Simulation summary

A Se atom (bonded to 2 H, and to Ru of the surface) of intact adsorbed H2Se on Ru(0001), with a quarter layer of O in hcp hollows (2×2) (coverage 0.99 per nm²) was studied in PBEsol ΔSCF on r2SCAN+rVV10 geometries (remark: not checked against measurements; at best metastable, as a reacted form is lower), where its ΔBE(Se 3d5/2) vs. Se bonded to 2 H in gas-phase H2Se, after adding the work function Φ of the adsorbate-free surface equals -1.21 eV.